m-hafnium oxide, substitutional Mn on the Hf site (MnHf), net spin moment: 4 μB for charge +1, 3 μB for charge 0
functional: HISS
remark: the spin is unsure; the host also self-traps holes; such barriers missed their lab check, and real ones can be far lower
classical thermal barrier for hole capture from the 1D configuration-coordinate model, starting charge state 0: 0.01 eV
Marcus barrier for hole capture in charge state 0: 0.02 eV

outward diffusion of H at the Ru/Si-terminated CsCl-type RuSi(110) surface, 7 H adatoms per cell (9.6 nm⁻²), the most weakly bound one resurfacing from its preferred site at most 2.15 Å deep to its preferred surface site while the rest remain adsorbed
functional: r2SCAN+rVV10 on rescaled rev-vdW-DF2 geometries
remark: not checked against measurements
overall energy barrier without zero-point correction: 0.02 eV

α-cristobalite SiO2(101) with 4.9 single silanols per nm², reaction O-Sn(NMe2)3* + H → O-Sn(NMe2)2* + HNMe2 (ligand's removal by a hydrogen atom; following O-H* + Sn(NMe2)4 → O-Sn(NMe2)3* + HNMe2; the grafted Sn is bonded to one O of the surface), 1.63 nm² cell
functional: HSE06-D3(BJ)//r2SCAN+rVV10 with a ωB97M-V cluster correction
remark: not checked against measurements; a barrierless path may exist; a lower path may exist
apparent activation energy (TS relative to the separated reactants): 0.15 eV
reverse activation energy from the adsorbed products: 2.62 eV

2H-WS2 in P63/mmc, C on W's site
functional: r2SCAN+rVV10 with HSE06 band edges
upper limit of the stable charge-state range: 0.00 e

amorphous InGaZnO4, Zn atom (bonded to 4 O; 3.00 Å from the defect) at an O vacancy holding one H (charge +1; as H on metal; the missing O was bonded to 3 In; nearest metals In at 2.0 Å, In at 2.1 Å, In at 2.3 Å, Zn at 3.1 Å and In at 3.1 Å)
functional: LAK on r2SCAN geometries
remark: such values missed their lab check; a learned potential made the glass
nuclear quadrupole coupling constant C_Q of ⁶⁷Zn: 27.9 MHz

amorphous InGaZnO_x (In/Ga/Zn molar ratio 1/3/6), O atom (bonded to 2 Ga and 1 Zn; 3.90 Å from the defect) at interstitial H (charge +1; as a hydroxyl; nearest metals Ga at 2.4 Å, Zn at 2.4 Å, Zn at 2.6 Å, Ga at 3.2 Å and Zn at 3.4 Å)
functional: LAK on r2SCAN geometries
remark: such values missed their lab check; a learned potential made the glass
¹⁷O quadrupole coupling constant (C_Q): 5.37 MHz

pristine Rh(111), Si atom (in C2H6Si; bonded to 2 C, and to 3 Rh of the surface) of reacted SiMe3Cl (split into C2H6Si (on Rh), CH3 (on Rh) and Cl (on Rh)), adsorbate coverage of 1.01 per nm²
functional: RPBE ΔSCF on r2SCAN+rVV10 geometries
remark: not checked against measurements; other products may be lower
work-function-corrected Si 2p3/2 BE shift (adsorbate-free surface Φ added) relative to Si bonded to 3 C and Cl in gas-phase TMSCl: -2.54 eV

O-deficient site (V_O) with 2 H added, close to the a-Al2O3/a-InGa3Zn2O8 interface, a-InGa3Zn2O8 side of interface 1, d = 0.3 Å
functional: HSE06
remark: one site in one model; not checked against measurements
total energy gain from adding 2 free H atoms, charge state +1 throughout: 2.99 eV
total energy gain from adding 2 free H atoms, charge state 0 throughout: 3.73 eV

a-In-Ga-Zn-O (In:Ga:Zn = 4:2:3) containing an H_i defect, number of atoms: 168, sample index: 6
functional: HSE06 (relaxed in HSE06) + transition-state theory with r2SCAN prefactors
remark: a learned potential made the glass; the activation energy is too high, to judge by measurements
log10(D [cm²/s]) (q = +1, T = 100 °C): -17.1
log10(D [cm²/s]) (q = +1, T = 200 °C): -13.7
log10(D [cm²/s]) (q = +1, T = 300 °C): -11.5
log10(D [cm²/s]) (q = +1, T = 400 °C): -10.0

adsorbed CH2 on Al/Co-terminated CoAl(110)
functional: rev-vdW-DF2
nearest surface Co distance from adsorbate C: 1.85 Å
nearest surface Al distance from adsorbate C: 2.40 Å
nearest surface Co distance from adsorbate H: 1.61 Å
d_max(C-H) within the adsorbate: 1.23 Å

reaction cyclo[C(CC)CCCHCHCH]* → cyclo[C(C)CCCHCHCH]* + C* on Ru(10-15)
functional: optB88-vdW//rev-vdW-DF2
remark: the same calculation in rev-vdW-DF2 missed its lab check
activation energy from the adsorbed reactant: 1.50 eV

amorphous oxide of In and Zn in the atomic ratio 1:1, O atom (bonded to 2 In and 2 Zn; 3.07 Å from the defect) at interstitial H (charge -1; as H on metal; nearest metals Zn at 1.6 Å, In at 2.1 Å, In at 2.3 Å, Zn at 2.6 Å and Zn at 3.1 Å)
functional: r2SCAN
remark: such values missed their lab check; a learned potential made the glass; usually not the lowest form at this charge; includes a lasting rearrangement of the glass
¹⁷O quadrupole coupling constant (C_Q): 4.41 MHz
η (EFG): 0.24

amorphous oxide of Ga and Zn in the atomic ratio 1:5, O atom (bonded to 1 Ga and 2 Zn; 3.00 Å from the defect) at an O vacancy holding one H (charge +1; as H on metal; the missing O was bonded to 1 Ga and 3 Zn; nearest metals Zn at 1.5 Å, Zn at 2.1 Å, Zn at 2.1 Å, Ga at 2.4 Å and Zn at 3.4 Å)
functional: r2SCAN
remark: not checked against measurements; a learned potential made the glass; without the cell's charged background, about 0.2 eV higher per unit of positive charge; with the core hole its sign may differ
O 1s XPS binding energy shift (initial-state approximation) referenced to the mean of all O sites in the defect-free film: -0.29 eV
initial-state ΔBE(O 1s) vs. the same atom without the defect: -0.09 eV

amorphous Si3N4 with 4.3 NH2 and 4.3 NH per nm², surface Si atom (bonded to 4 N; 2.6 Å below the surface's top heavy atom; one of 12 alike)
functional: r2SCAN on r2SCAN+rVV10 geometries
remark: one small patch, and a learned potential made the glass; the surface is metastable, as it has a lower form
ground-state q_Bader(Si): 3.07 e
Bader charge on Si in the core-hole state, including the charge of the hole: 3.01 e
range of initial-state Si 2p3/2 core-level shifts among like atoms (max − min): 1.01 eV

gaseous W(N2), name: (dinitrogen)tungsten
functional: ωB97M-V//ωB97X-D3(BJ)
remark: a ground state's spin is unsure
spin multiplicity of the lowest electronic state: 5

elementary step SiH2CH2CHCH2* + * → CH2CHCH2* + SiH2* on Si-terminated NiSi2(111)
functional: RPBE//rev-vdW-DF2
remark: not checked against measurements
reaction energy with each species adsorbed separately: 0.29 eV

initially clean α-Al2O3(0001) surface after adsorption of 5.1 HBr molecules per nm², removal of one surface atom as H2O(g), 1.37 nm² slab cell
functional: HSE06//r2SCAN+rVV10
remark: not checked against measurements; an upper bound
ΔE_removal at the most favorable site found, with any ligands drawn from the surface: 2.22 eV

a Si dangling bond (backed by two O and one Si) near the interface of SiO2 on Si(001) (model 2), 0.9 Å into the amorphous SiO2 from interface 1, total charge 0, reaction: Si-H → bare Si + H on a nearby anion
functional: r2SCAN
remark: one path at one site in one model; a route with other bond changes is lower; only H's modes are counted; the same calculation in HSE06 missed its lab check
ΔE_ZPE‡ (forward, H): -0.077 eV
ZPE(TS) − ZPE(initial state), D isotope: -0.055 eV
ΔE_ZPE,rev (H): -0.143 eV
zero-point correction to the reverse barrier with deuterium: -0.101 eV
zero-point energy contribution to ΔE of reaction, with hydrogen: 0.066 eV
zero-point energy contribution to ΔE of reaction, with deuterium: 0.046 eV

bare Mo(110), reaction MoCl5 → MoCl4* + Cl* at a full inhibitor layer of hexanethiol (bound by HexSH → C6H13* + S* + ½ H2; 2.6 per nm²), 1.54 nm² cell, gas at 10 Pa
functional: transition-state theory on optB88-vdW//r2SCAN+rVV10
remark: not checked against measurements; an upper limit; the inhibitors move aside, over an unknown barrier; with estimated vibrations
log10 γ (γ = reaction probability per collision) at 400 °C: 0.0

otherwise H-passivated Si(110) surface, reaction SiH2CH3* + H* → SiH2* + CH4(g) (elimination from an adsorbed fragment; the group's CH3 leaves with the other site's H) at two bonded surface atoms (Si-SiH2CH3 and Si-H), A_cell = 1.25 nm²
functional: HSE06-D3(BJ)//r2SCAN+rVV10 with a CCSD(T) cluster correction
remark: not checked against measurements; the path's product lies well above the lowest
reverse activation energy relative to the adsorbed products: 0.58 eV

amorphous In-Ga-Zn oxide (In:Ga:Zn = 1:3:2), H atom (of a hydroxyl; nearest O at 0.984 and 1.89 Å; its O has Zn at 1.97 Å (which has 4 O), In at 2.11 Å (6 O)) at interstitial H (charge +1; as a hydroxyl; nearest metals Zn at 2.5 Å, In at 2.7 Å, Zn at 2.8 Å, Ga at 3.0 Å and Zn at 3.0 Å)
functional: r2SCAN
remark: such values missed their lab check, which had only other elements; a learned potential made the glass
NQCC C_Q for ²H: 0.237 MHz
η (EFG): 0.07

cubic titanium nitride (TiN) in Fm-3m, cubic, substitutional Si on the N site (SiN)
functional: r2SCAN
remark: not checked against measurements
Si impurity formation energy, referenced to bulk Si and N2: 7.08 eV

bare Pt(111) surface, dicarbonyl(methylcyclopentadienyl)(nitrosyl)molybdenum adsorbed, in-plane cell area 1.07 nm²
functional: transition-state theory on r2SCAN+rVV10
remark: its electronic state is in doubt
Arrhenius activation energy for molecular desorption (250 °C): 3.22 eV
base-10 logarithm of the Arrhenius A factor for non-dissociative desorption in s⁻¹ at 250 °C: 19.2
log10 of the molecular desorption rate constant in s⁻¹ at 150 °C: -19.2
log10 of the molecular desorption rate constant in s⁻¹ at 250 °C: -11.8
log10 of the molecular desorption rate constant in s⁻¹ at 350 °C: -6.9
log10 of the molecular desorption rate constant in s⁻¹ at 450 °C: -3.3

orthorhombic intermetallic YPdGa in Pnma, orthorhombic, crystal structure from r2SCAN, cell edges b, a, c in order of increasing length
functional: HSE06
ρλ along the a axis at constant λ: 13.5 ×10⁻¹⁶ Ω m²
b-axis ρ₀λ figure of merit in the constant-mean-free-path approximation: 14.1 ×10⁻¹⁶ Ω m²
c-axis ρ₀λ figure of merit in the constant-mean-free-path approximation: 25.8 ×10⁻¹⁶ Ω m²
resistivity × mean free path (constant MFP, based on direction-averaged conductivity): 16.3 ×10⁻¹⁶ Ω m²

electron-impact fragmentation of RuH2(CO) gas into the cation RuH(CO)⁺ and the atomic anion H⁻
functional: r2SCAN-D4//ωB97X-D3(BJ)
remark: not checked against measurements
0 K thermochemical limit for the reaction: 10.41 eV

rhombohedral aluminum fluoride, Mg interstitial (Mg(i)), chemical potentials referenced to the elemental phases
functional: HSE06
remark: a lower state may be missing; not checked against measurements
defect formation energy with EF halfway between the VBM and CBM: -1.41 eV
most stable charge state with the Fermi level at midgap: 2 e
E_f(q = +2, EF = E_VBM): -11.94 eV

wz-GaN:Li,Zr with 2.08% Li and 4.17% Zr as percentages of all cation sites, fully relaxed Ga45Zr2LiN48 supercell, one special quasi-random structure
functional: r2SCAN+rVV10
remark: not checked against measurements
thickness-mode electromechanical coupling coefficient kt²: 2.5 %

gas-phase dissociative ionization e⁻ + SiCl3(NMe2) → SiCl2(NMe2)⁺ + Cl + 2 e⁻
functional: r2SCAN-D4//ωB97X-D3(BJ)
remark: not checked against measurements
0 K thermochemical limit for the reaction: 11.33 eV

[MoF(OH)4(H2O)]− in water, distorted octahedral, triplet
functional: B3LYP-D4/C-PCM with no outer waters
bond distance between Mo and F: 2.050 Å
length of the shortest Mo–OH bond: 1.929 Å
greatest molybdenum–oxygen distance to coordinated OH⁻: 2.052 Å
Mo–OH₂ distance: 2.337 Å

hexagonal silicon carbide (SiC) in P63mc, hexagonal, (0001) double Shockley stacking fault (6,2), polytype 4H, Zhdanov indices towards the silicon face, free electron carrier density 2×10²⁰ cm^-3
functional: r2SCAN
dilatation normal to the fault plane: -0.021 Å

amorphous InGaZnO_x (In/Ga/Zn molar ratio 1/1/4), O atom (neighbours Zn at 1.97 Å (which has 5 O), In at 2.09 Å (5 O), Zn at 2.10 Å (5 O), In at 2.22 Å (5 O); 2.57 Å from the defect) at interstitial H (charge 0; as H on metal; nearest metals Zn at 1.7 Å, In at 2.0 Å, Zn at 2.7 Å, In at 2.8 Å and Zn at 3.2 Å)
functional: r2SCAN
remark: a learned potential made the glass; the structure isn't a minimum in HSE06; this form is never the stable one in HSE06
s-orbital spin population in the atom's PAW sphere: 0.002 electrons
p spin population ρp inside the atom's PAW sphere: 0.090 electrons

cubic yttrium oxide, substitutional B on the Y site (BY), 8a site, CN = 6 (O), d_avg = 2.28 Å
functional: DD-RSH-CAM
remark: the host's gap may be too wide
(1+/0) CTL above the VBM: 2.39 eV
(1+/0) CTL below the CBM: 4.69 eV